Calculations on tetragonal Nb$_{2}$MoRu$_{9}$ in P4/mmm, tetragonal (pressure: 2 GPa) with DFT (PBEsol) yield a mean atomic volume of 14.2 Å³ per atom.
With DFT (PBEsol), we obtain for orthorhombic Fe$_{9}$PtPdNi in Amm2, orthorhombic (-3% equibiaxial strain in (100)) a mean atomic volume of 11.7 Å³ per atom.